First-principles data

monoclinic ZrO2 (P21/c), Nb on Zr's site next to interstitial O, charge 0, spin 1/2, about C1 symmetry, nucleus: O with 2 O at 2.03 to 2.31 Å and 3 Zr at 2.12 to 2.36 Å, part of the defect and with the most spin by PBEsol on HSE06 geometries (remark: this charge is never the stable one) => isotropic ¹⁷O hyperfine coupling a -38.5 MHz, axial ¹⁷O hyperfine coupling b (A∥ = a + 2b) -82.3 MHz, quadrupole coupling eQVzz/h of ¹⁷O -6.78 MHz, net spin on the atom (in its Voronoi cell) 0.522 electrons
reaction Pt(CH3)3(Cp)* → Pt(CH3)3* + (Cp)* on Pt(111) by r2SCAN+rVV10//rev-vdW-DF2 (remark: this method puts whole depositions too far uphill) => reaction energy (each species adsorbed separately) -2.70 eV
(0001) face of hexagonal-phase La2O3 after hydroxylation, with OH at an areal density of 10.0 nm⁻², F atom (bonded to 3 La of the surface) of reacted ClF3 (split into ClF2 (on La) and F (on La)), coverage 0.83 per nm² by r2SCAN ΔSCF on r2SCAN+rVV10 geometries (remark: its lab check passed, but had no case like this; one of several forms of this termination; the surface is metastable, as it has a lower form; other products may be lower; a little less sure, as it converged slowly) => core-level F 1s binding energy (from the vacuum level of the adsorbate-free surface, calibrated to one measured line) 687.49 eV
interstitial H in amorphous In-Ge oxide (In:Ge = 5:1), mean over sites by HSE06 (relaxed in HSE06) (remark: a learned potential made the glass; not checked against measurements) => lowest single-hop barrier (charge +1, the proton moves to another O) 0.68 eV
diffusion of the pair of substitutional Mg and a vacancy on Al sites along the Σ5 (310)[001] symmetric tilt grain boundary in CsCl-type IrAl by RPBE (remark: not checked against measurements) => segregation energy from the same defect in bulk IrAl (negative if bound) -0.06 eV
unsupported 6-cation-layer Hf0.5Zr0.5O2 (-111) slab cleaved from the monoclinic P21/c phase, Hf and Zr in alternate planes, bare, doped with 1 N for O and 1 F for O per 44 Å² cell, dopants in the outermost cation layer by one-shot HSE06 on r2SCAN+rVV10 orbitals and geometries (remark: the same calculation in r2SCAN+rVV10 missed its lab check) => segregation energy from the film's middle (negative if favorable) -0.699 eV per N
Si(110), with one H on each top Si atom, etch step Cl2(g) → Cl (on a further Si) + Cl (on the site's own Si and its neighbour Si), with the surface's Si-Si and Si-Si parted (the first reaction of Cl2 near the Si-Si back bond of (*Si)(*SiH)2SiCl), 1.25 nm² cell by HSE06-D3(BJ)//r2SCAN+rVV10 (remark: r2SCAN+rVV10 missed its lab check on barriers; a lower path may exist; another bond may react more easily) => activation barrier (from the adsorbed state) 0.90 eV, transition-state energy (relative to the separated reactants) 0.69 eV, reverse barrier 1.28 eV, overall barrier (largest rise from any state to a later one) 0.90 eV
tetragonal-phase (P4mm) PbTiO3(001) with RuO2-terminated SrRuO3(001) top and bottom contacts shorted together, 17 cation planes thick, ending in PbO, cubic perovskite SrRuO3 strained to fit the film, abrupt single-domain model, with Ca in place of all the outermost cations at its top interface, polarized toward the top interface by r2SCAN+rVV10 (remark: not checked against measurements) => out-of-plane strain in the film's middle (relative to the bulk at the same in-plane lattice) -3.1 %, mean out-of-plane polar cation-anion offset in the bulk 0.41 Å
bare (010)-oriented β-Ga2O3 surface, C atom (in C4H10AlO; bonded to 3 H and C; 2.6 Å above the adsorbate-free surface's top heavy atom) of reacted AlMe2(OiPr) (split into C4H10AlO (on Ga and O) and CH3 (on Ga)), coverage 0.73 per nm² by r2SCAN+rVV10 (remark: the surface is metastable, as it has a lower form; other products may be lower) => shortest bond length C-H 1.09 Å, longest bond length C-H 1.10 Å, bond length C-C 1.51 Å
W(CO)6 on θ = 0.5 ML O (threefold hollows, 2×1) on W(110), coverage 0.88 per nm², intact by rev-vdW-DF2 (remark: not checked against measurements; at best metastable, as a reacted form is lower in r2SCAN+rVV10) => adsorption energy (negative if bound) -0.70 eV
F-modified a-HfO2 (O → 2 F, 7.5 per nm²), initially bare, recoil ejection of HfF5 from the surface, kick along the outward normal to the group HfF5 as a whole with ligands that it shared with its neighbours, which has 2 Hf-F and 4 F-Hf bonds to the surface and whose Hf lies 1.82 Å below the highest atom, 1.19 nm² cell at 0 K by r2SCAN molecular dynamics (remark: not checked against measurements; it probably comes clear as an ion, and the cost of making it neutral is counted; may be off, as the trajectory didn't conserve energy well; a learned potential made the glass) => outward kinetic energy left to the HfF5 once it has escaped (estimated after a recoil of 16.5 eV) 0.13 eV
otherwise bare InP(110), reaction SiH3* → SiH2* + H* (decomposition of an adsorbed fragment; the group's H moves to a surface P atom that is three or more bonds from its site, and its Si atom bonds to a surface In atom that is two bonds from its site) at two bonded surface atoms (In-SiH3 and P-H), 1.47 nm² cell by transition-state theory on rev-vdW-DF2//r2SCAN+rVV10 (remark: r2SCAN+rVV10 missed its lab check on barriers) => log10 of the rate constant of crossing the barrier in s⁻¹ (400 °C) 3.1, log10 of the rate constant of crossing the barrier in s⁻¹ (550 °C) 4.8, log10 of the rate constant of crossing the barrier in s⁻¹ (700 °C) 5.9